Simulation summary

Calculations on the gas-phase dissociative electron attachment e⁻ + nPrNH2 → NH2CH2CH2 + CH3⁻ (parent molecule: propylamine) with ωB97M-V//ωB97X-D3(BJ) (remark: not checked against measurements) yield a thermochemical threshold energy at 0 K of 3.74 eV.